Simulation summary

Within LDA, MgNi2Al (P4/mmm) is found to have a volume per atom of 12.2 Å³ per atom.

Within r2SCAN, fcc Pd (-0.75% biaxial strain in the (111) plane) is found to have a lattice parameter a of 3.900 Å, a ρ_calc of 11.92 g/cm³, an average nearest-neighbor distance of 2.743 Å, a min. Pd–1NN distance of 2.743 Å, a distance from palladium to the furthest atom in its first coordination sphere of 2.772 Å and a strain perpendicular to the (111) plane of 0.819 %. Experiment gives unstrained Pd (face-centered cubic, Fm-3m) a density of 12.023 g/cm³ (293 K). Experiment gives unstrained Pd (fcc, Fm-3m) a = 3.89 Å (298 K).

Within PET-OMAD-S (machine-learned potential), Sr3Cu2Mg2P4 (P-3m1) is found to have a bulk modulus of 61 GPa.

TiBiS2 (P-6m2) (+5.4% shear strain between [11-20] and [0001]) was studied in HSE06, where its DOS within ~0.2 eV of EF equals 0.150 states/eV per atom, its spin polarisation near the Fermi level equals 10.72 %, its largest on-site spin moment equals 0.699 μ_B, its strain energy Es equals 1.712 meV/atom and its τ equals 0.487 GPa.

Rb2PbZnF6 (Fm-3m) was studied in PET-MAD-S 1.6+D3(BJ) (machine-learned potential), where its frequency of the lowest Γ-point optical mode (negative values denote imaginary frequencies) equals -63.96 cm⁻¹.

Pb3SnO6 (R-3) (+1% uniaxial strain along [11-20]) was studied in HSE06, where its theoretical band gap equals 1.65 eV.

Within PBEsol, AuIn2 (Fm-3m) is found to have a ΔEf of -0.25 eV per atom. Experimentally, AuIn2 (Fm-3m) has a formation enthalpy of -0.26 eV/atom (298.15 K).

V4GaGe (P4/mmm) (+2% biaxial strain in the (001) plane) was studied in HSE06 (remark: without LO-TO splitting), where its highest-frequency Γ mode without LO–TO splitting equals 348 cm⁻¹.

FeAlO4 (P2_1/c) (on the lattice of RuAlO4) was studied in HSE06, where its DOS within ~0.4 eV of EF equals 0.067 states/eV per atom, its spin polarisation near the Fermi level equals -34.51 % and its largest on-site spin moment equals 2.816 μ_B.

Hg3ZnS2Te2 (Pmm2) (-1.2% biaxial strain in the (001) plane) was studied in r2SCAN, where its lattice parameter a equals 4.255 Å, its lattice parameter b equals 4.316 Å, its cell parameter along the c axis equals 12.42 Å, its ρ_calc equals 7.179 g/cm³, its average nearest-neighbor distance equals 2.603 Å and its min. S–1NN distance equals 2.420 Å.

NbReS3Se (P3m1) was studied in PBEsol, where its DOS within ~0.2 eV of EF equals 0.723 states/eV per atom, its spin polarisation near the Fermi level equals 12.60 % and its largest on-site spin moment equals 0.355 μ_B.

Within HSE06, CaSiF6 (Fm-3m) is found to have an average electron effective mass of 0.63 m_e.

inverse Heusler Mn2FeAl (F-43m) was studied in MACE-MPA-0 (machine-learned potential), where its frequency of the lowest Γ-point optical mode (negative values denote imaginary frequencies) equals 170.3 cm⁻¹.

OsInOCl4 (C2/m) was studied in r²SCAN+rVV10, where its DOS within ~0.2 eV of EF equals 0.307 states/eV per atom.

NbSi (P2_13) was studied in r²SCAN+rVV10, where its DOS within ~0.2 eV of EF equals 0.441 states/eV per atom.

HfSc3Co2 (Fmm2) was studied in r2SCAN, where its DOS within ~0.4 eV of EF equals 1.041 states/eV per atom, its highest Γ-point phonon frequency of the simulation cell equals 248.5 cm⁻¹ and its ΔH_mix relative to Sc2Co (I4/mcm) and Hf2Co (I4/mcm) equals 20.28 meV/atom.